First-principles data

Formula  Case  Method  Remark  Binding energy (positive if bound) relative to 2 separate atoms of interstitial F 4.7 Å into the amorphous Si3N4 (Fermi level at the VBM of GaN) [eV]  Binding energy (positive if bound) relative to 2 separate atoms of interstitial F 4.7 Å into the amorphous Si3N4 (Fermi level at mid-gap of GaN) [eV]  Binding energy (positive if bound) relative to 2 separate atoms of interstitial F 4.7 Å into the amorphous Si3N4 (Fermi level at the CBM of GaN) [eV]
V_N + 2F defect close to the interface of Si3N4 on the polar faces of GaN  depth 1.2 Å in a-Si3N4 from interface 1 with the Ga face (0001) of GaN  r²SCAN  one site in one model; not checked against measurements  5.90  4.03  1.37